{"formula": "(110)-oriented tetragonal Ni₃InAl₂ surface", "sg": "P4/mmm", "case": "4.1 Å film", "xc": "r2SCAN+rVV10", "E_vac − EF [eV]": 4.73}
{"formula": "(001)-oriented cubic Ni₄CuSe₈ surface", "sg": "F4̄3m", "case": "14.8 Å film", "xc": "r2SCAN+rVV10", "E_vac − EF [eV]": 5.39}
{"formula": "ScHf3Pt2", "case": "(110) film, about 8 Å thick (on the ordered crystal's own axes)", "xc": "mBEEF", "E_vac − EF [eV]": 3.34}
{"formula": "LaNi2Ga", "sg": "R-3m", "case": "(11-20) surface, 12.4 Å film", "xc": "MS-B86bl", "E_vac − EF [eV]": 3.36}
{"formula": "Ba₃Au", "case": "(112̄0)-oriented slab, about 14 Å thick, with Ag for the outermost Au", "xc": "HSE06", "E_vac − EF [eV]": 2.43}
{"formula": "Mg2Ni4C", "sg": "I41/amd", "case": "(001) surface, 11.2 Å film", "xc": "PBEsol", "E_vac − EF [eV]": 4.06}
{"formula": "(110)-oriented cubic YbPdBi surface", "sg": "F4̄3m", "case": "11.7 Å film", "xc": "BLYP", "E_vac − EF [eV]": 3.58}
{"formula": "(110)-oriented tetragonal Co₂PdAl₃ surface", "sg": "P4/mmm", "case": "7.9 Å film", "xc": "PBEsol", "E_vac − EF [eV]": 4.91}
{"formula": "(101)-oriented tetragonal Ir₃Ga₂Al surface", "sg": "P4/mmm", "case": "8.6 Å film", "xc": "optB88-vdW", "E_vac − EF [eV]": 4.20}
{"formula": "(100)-oriented tetragonal SrAg₂GaSi surface", "sg": "I4mm", "case": "6.7 Å film", "xc": "rev-vdW-DF2", "E_vac − EF [eV]": 3.99}
{"formula": "NiAl2", "sg": "I4/mmm", "case": "(100) surface, 8.0 Å film", "xc": "r2SCAN", "E_vac − EF [eV]": 4.68}
{"formula": "(110)-oriented orthorhombic Ti₃FeN surface", "sg": "Cmcm", "case": "8.6 Å film", "xc": "LDA", "E_vac − EF [eV]": 3.04}